Computed values

r²SCAN predicts that FeGe₂F₆ (P1̄) ((001) biaxial strain, ε = -3%) has a largest local magnetic moment (spin contribution) of 3.710 μ_B. AM05 gives K₂ReF₆ (P3̄m1) a largest local magnetic moment (spin contribution) of 2.296 μ_B.